First-principles data

compound & symmetry & functional & result \\
\hline
Ba$_4$Ca$_3$ & I4/mmm & DFT-r2SCAN & B$_0$ 12 GPa \\
KGdGeSe$_4$ & P2$_1$ & r2SCAN+rVV10 & potassium electric field gradient (V$_{zz}$) 0.85 ×10²¹ V/m²; EFG asymmetry (K) 0.23; abs(C$_Q$) for K 1.24 MHz; K NQR frequency ν$_{NQR}$ (highest line) 0.623 MHz; gadolinium electric field gradient (V$_{zz}$) -7.20 ×10²¹ V/m²; EFG asymmetry (Gd) 0.48 \\
Ho5PdSb2 & Pnma & r2SCAN+rVV10 & average QTAIM atomic volume of Ho 19.8 Å3; average QTAIM atomic volume of Pd 33.6 Å3; average QTAIM atomic volume of Sb 38.3 Å3 \\
ScMg4Pd15 & P4/mmm & DFT-r2SCAN & volume per atom 15.3 Å³/atom \\